First-principles data

compound  symmetry  case  functional  remark  result
SrZrSi2O7  Cmcm, #63  -  SevenNet-l3i5+D3(BJ) (machine-learned potential)  without LO-TO splitting  highest-frequency Γ mode without LO–TO splitting 1181 cm^-1
LaAg2InO4  P-3m1  -  SCAN  -  calculated electronic band gap 0.84 eV
GaAl2As3  Immm, #71  -  WC  doubtful: it includes the strain energy of another functional's geometry  ΔE_f -0.18 eV per atom
MgPt2Al  I4/mmm, #139  -  PBEsol  -  compression modulus 173 GPa
CsBaBr3  I4/mcm  -  HISS  doubtful  m_h* (harmonic average over directions) 1.826 m₀
PdTeIBr  P2_1/m, #11  -  r2SCAN+D3(BJ)  -  cell volume per atom 28.6 Å³/atom
Ti8Mo2NiPt  I4/mmm  +0.75% biaxial strain in the (100) plane  HSE06  -  cell volume per atom 15.7 Å³/atom
AgMg2BO4  I-42m, #121  -  TASK  -  m_e* 0.40 m₀
Ba2InBiO6  R-3, #148  -  HSE06  -  cell volume per atom 15.0 Å³/atom
SrMgOTe  P63mc  -  PBEsol  without LO-TO splitting  highest-frequency Γ mode without LO–TO splitting 631 cm^-1
CaMgBiCl  R-3m  -  vdW-DF3-opt1  -  m_h* (harmonic average over directions) 0.303 m₀
Cd3SSe2  P3m1, #156  -  HSE06  -  calculated E_g^dir 1.617 eV
Au2SiSe3  Cc, #9  -  OFR2  -  cell volume per atom 23.5 Å³/atom
Sc3InY2N6  P3m1, #156  -  BLYP  -  m_h* (harmonic average over directions) 0.578 m₀
CSi9  Imm2  -  LDA  -  density of states within about 0.2 eV of the Fermi energy 0.039 states/eV per atom
Zr4Co4ZnAg  C2/m, #12  -  PET-OMat-S (machine-learned potential)  -  compression modulus 135 GPa
AuPt2  P-3m1, #164  -  PBEsol  -  θ_D^el 215.0 K
Zr5MoN6  P-6m2, #187  -  SevenNet-l3i5 (machine-learned potential)  -  softest optical mode frequency at q = 0 (negative if unstable) 73.08 cm^-1
Ag2ScF5  Immm, #71  pressurized to 3 GPa  r2SCAN  -  static ε_r 8.5
Cu2ZnSiS2Se2  Fmm2  -  PBEsol  doubtful  mean electronic dielectric constant ε_∞ 8.873; average lattice thermal conductivity at 300 K 6.544 W/m·K; isotropic average of the lattice thermal conductivity tensor at 300 K in the absence of isotopic disorder 6.648 W/m·K; long-wavelength index of refraction (isotropic average) 2.979
Cd6Be2Se5Te3  P3m1, #156  -  PBEsol  -  compression modulus 50 GPa
MgSiPSb  I2_12_12_1, #24  -  GW (G₀W₀@r2SCAN)  -  calculated E_g^dir 1.484 eV
Ga2Al4N5P  P3m1, #156  -  r2SCAN  -  softest optical mode frequency at q = 0 (negative if unstable) 74.46 cm^-1
Sc3N2  P-3m1  +1.5% biaxial strain in the (0001) plane, other dimensions held  r2SCAN  -  softest optical mode frequency at q = 0 (negative if unstable) 147.5 cm^-1
GaAlSe3  Cc, #9  -  B1WC  -  calculated electronic band gap 2.28 eV
PtPdAgIn  Pmmm, #47  -  r2SCAN  -  lattice parameter along the a axis 3.815 Å; unit cell dimension b 4.145 Å; cell length c 4.206 Å; mass density 13.09 g/cm3; ⟨d_NN⟩ 2.817 Å
Sr6Mg3ZnCu2  Cmmm, #65  -  PBEsol  -  compression modulus 26 GPa
Sc2ZrGaN  P4/mmm, #123  -  MACE-MPA-0 (machine-learned potential)  -  cell volume per atom 17.0 Å³/atom
BaCu3  R-3m  -  r2SCAN+SOC  -  cell volume per atom 21.3 Å³/atom
Mg3BN3 (magnesium boron nitride)  P4/mmm, #123  (001) biaxial strain, ε_∥ = +1.6%, ε_⊥ = 0  MS0  -  strain energy per atom 4.471 meV/atom; mean in-plane stress (negative in compression) 4.613 GPa
SbTe2  C2/m, #12  -  r2SCAN+D3(BJ)  -  ΔE_f -0.08 eV per atom
Nb2TiSiC4  P3m1  -  r2SCAN  without LO-TO splitting  highest-frequency Γ mode without LO–TO splitting 733 cm^-1